VASP (PBEsol with hybrid band edges) run on BAs doped to 10^18.55 cm⁻³ with beryllium and grown at 900 °C with the anion chemical potential a fraction 1 of the way from the anion-poor to the anion-rich limit finished: log10 p (cm^-3) = 18.45, dopant supersaturation = -0.320 eV
Our DFT code (r2SCAN) run on CuGaO₂ (dopant: Mg, doping density: 10^20.2/cm³, growth: 1100 °C at anion share 0.6 and Cu share 1) finished: log10 p (cm^-3) = 20.18, log10 of the compensating charge concentration in cm⁻³ = 15.64, dopant supersaturation = -0.756 eV
VASP (PBEsol) run on WS2 with 5% MoS2, doped with 10^20.6 cm⁻³ Ta, grown at 800 °C with anion share 0.7 and 10^−4 bar of hydrogen, annealed at 675 °C (remark: hydrogen from H2 or its compound with the anion, whichever gives it the lower chemical potential) finished: log10 p (cm^-3) = 20.60, acceptor level EA = 0.109 eV, dopant supersaturation = -0.147 eV
HSE06 defect energies in mass action run on aluminum-doped 4H-SiC with a doping concentration of 10^20.24 cm⁻³, annealed at 1200 °C after growth at 2200 °C, an anion share of 1 and a hydrogen pressure of 10^−1 bar (remark: hydrogen from H2 or its compound with the anion, whichever gives it the lower chemical potential) finished: log10 p (cm^-3) = 19.28, log10 of the solubility limit in cm⁻³ = 20.30, dopant supersaturation = -0.0581 eV